According to r²SCAN, Ba2CaSi2O7 (space group P-421m) has a net magnetic moment of 0.00 μB per atom.
At the r²SCAN level, lithium strontium vanadate (space group Pna21, No. 33) shows a net magnetic moment of 0.00 μB per atom.
At the r²SCAN level, FeO5RbS (space group Pca21, No. 29) shows a net magnetic moment of 0.00 μB per atom.
According to r²SCAN, ordered Ba0.5Sr0.5O (space group P4/nmm, No. 129) has a net magnetic moment of 0.00 μB per atom.
According to r²SCAN, F4HfO2Zr (space group C2, No. 5) has a net magnetic moment of 0.00 μB per atom.
According to r2SCAN+U, Fe4Li5Na3O12 (space group C2, No. 5) (remark: the magnetic order is undecided) has a net magnetic moment of 0.17 μB per atom.
At the r²SCAN level, GdIr2Si2 (space group I4/mmm) shows a net magnetic moment of 0.00 μB per atom.
According to PBE, CrSi2-type Al2W (space group P6222, No. 180) has a net magnetic moment of 0.00 μB per atom.
According to r2SCAN+D4, Cl3S (space group P-1, No. 2) has a net magnetic moment of 0.00 μB per atom.
According to r²SCAN, IrPSi (space group Pmn21, No. 31) has a net magnetic moment of 0.00 μB per atom.
According to r2SCAN+rVV10, CsCuHg2Se3 (space group Ama2, No. 40) has a net magnetic moment of 0.00 μB per atom.
According to r2SCAN+rVV10, PdRb2S6 (space group Pccm, No. 49) has a net magnetic moment of 0.00 μB per atom.
According to r²SCAN, KN2 (space group I4/mmm) (remark: the magnetic order is undecided) has a net magnetic moment of 0.18 μB per atom.
At the PBE level, Ba2FO3Sc (space group P4/nmm, No. 129) shows a net magnetic moment of 0.00 μB per atom.
At the PBE level, Cu4Ir5Ni (space group P4/n, No. 85) shows a net magnetic moment of 0.00 μB per atom.
According to r2SCAN+rVV10, Rb2S2Te (space group Imm2, No. 44) has a net magnetic moment of 0.00 μB per atom.
According to r2SCAN+rVV10, CsK3Te (space group Pm-3m, No. 221) has a net magnetic moment of 0.00 μB per atom.
At the r²SCAN level, CsMn2Te2 (space group Fmmm, No. 69) shows a net magnetic moment of 0.00 μB per atom.
At the r2SCAN+rVV10 level, ordered YSb0.5As0.5 (space group P63/mmc, No. 194) shows a net magnetic moment of 0.00 μB per atom.
According to r²SCAN, Co5Ge3Mn3Ni (space group Imm2, No. 44) has a net magnetic moment of 1.33 μB per atom.
At the PBE level, LuTaO4 (space group P21) shows a net magnetic moment of 0.00 μB per atom.
According to r²SCAN, MoO4Ta (space group P-1, No. 2) has a net magnetic moment of 0.00 μB per atom.
According to r²SCAN, Co3GaSn2 (space group P6/mmm, No. 191) has a net magnetic moment of 0.00 μB per atom.
At the r2SCAN+rVV10 level, Lu2MnSe4 (space group Fd-3m) shows a net magnetic moment of 0.00 μB per atom.